Calculated properties

compound; space group; system; functional; remark; result; experiment
Sc2SeO; R-3m; -; MACE-MPA-0 (machine-learned potential); -; K0 91 GPa; -
TiSi4C5; I-4; -; GFN1-xTB (tight binding); without LO-TO splitting; highest optical phonon frequency at Γ 736 cm⁻¹; -
Ba4TeO3; Pm-3m; -; TPSS; -; CBM effective mass 0.44 m₀; -
Cd5HgS4Se2; P-3m1; -; PET-OMAD-S (machine-learned potential); -; lowest q = 0 optical phonon frequency ν_opt (minus sign if imaginary) -68.94 cm⁻¹; -
TaAlF6; Fm-3m; -; DFT (PBEsol); -; "lowest q = 0 optical phonon frequency ν_opt (minus sign if imaginary) -37.71 cm⁻¹; average high-frequency dielectric constant 2.371; directionally averaged long-wavelength refractive index 1.540; ne − no 0.000"; -
PdP2; C2/c; -; PET-OMAD-S (machine-learned potential); without LO-TO splitting; highest optical phonon frequency at Γ 454 cm⁻¹; -
ordered AlP0.75Sb0.25; R3m; +2.4% axial strain along [0001] at fixed cross-section; PET-MAD-S 1.6 (machine-learned potential); -; "E(ε) − E(0) 5.601 meV per atom; tension-positive uniaxial stress 3.323 GPa"; -
CoCuTi2; Imm2; -; EAM (force field); -; volume per atom 14.5 Å³ per atom; -
CuCNSe; R3m; -; DFT-LDA; -; CBM effective mass 0.49 m₀; -
W3NbC4; Amm2; -; PET-MAD-S 1.6 (machine-learned potential); -; K0 300 GPa; -
Sr2RuGa; R3m; at 1.5 gigapascals; DFT (PBEsol); without LO-TO splitting; highest optical phonon frequency at Γ 259 cm⁻¹; -
GaBAsSb; I212121; -; DFT-LDA; -; volume per atom 19.6 Å³ per atom; -
cubic diamond (C); -; ε_[111] = +2.4%, uniaxial; DFT-LDA; without LO-TO splitting; highest optical phonon frequency at Γ 1315 cm⁻¹; unstrained C (diamond, Fd-3m): highest zone-centre phonon 1332 cm⁻¹ (single crystal, T2g, Raman)
Mg2HgO3; P42/mmc; -; DFT (PBEsol); -; E_form -1.74 eV per atom; -
ordered In0.8Ga0.2Sb0.6As0.4; R3m; -; PET-MAD-S 1.6 (machine-learned potential); without LO-TO splitting; highest optical phonon frequency at Γ 244 cm⁻¹; -
K2AlGaTe4; I-42m; -; hybrid DFT (HSE06); -; "calculated lowest direct bandgap 2.072 eV; reciprocal of the direction-averaged inverse hole effective mass 0.587 m₀; G_VRH 11.76 GPa; Young's modulus E in the Hill approximation 29.16 GPa; elastic constant C11 29.70 GPa; elastic constant C12 12.26 GPa"; -
Al3InAs4; P-43m; at 1.5 GPa; BLYP; -; calculated band gap Eg 1.00 eV; -
ScZrRhCu; F-43m; +2.25% biaxial strain in the (001) plane; DFT (r2SCAN); -; lowest q = 0 optical phonon frequency ν_opt (minus sign if imaginary) 68.60 cm⁻¹; -
Sr2AuCu; R3m; -; vdW-DF-cx; doubtful; "average Fermi velocity 5.009 10⁵ m/s; intraband plasma energy for polarisation parallel to the c axis 3.978 eV; ρ0λ along c 20.13 10⁻¹⁶ Ω m²"; -
Pd4Se; P-421c; (001) plane strained biaxially by -2%; DFT (r2SCAN); without LO-TO splitting; highest optical phonon frequency at Γ 228 cm⁻¹; -
Ti6Nb2VZn3; Cmmm; -; SevenNet-l3i5 (machine-learned potential); -; volume per atom 16.3 Å³ per atom; -
SrPbF6; P312; on the lattice of SrSnF6; DFT (PBEsol); without LO-TO splitting; highest optical phonon frequency at Γ 531 cm⁻¹; -
ordered CaAuAgSi0.5Ge1.5; C2; -; DFT (PBEsol); -; "mean density of states in a window of roughly ±0.4 eV centred on EF 0.302 states/eV per atom; maximum zone-centre phonon frequency ω_max of the modelled cell 370.2 cm⁻¹; ΔH_mix relative to CaAuAgGe2 (I-4m2) and CaAuAgSi2 (I-4m2) -0.542 meV per atom"; -
TaNb3B3C; Cm; -; N12; -; mean density of states in a window of roughly ±0.4 eV centred on EF 0.338 states/eV per atom; -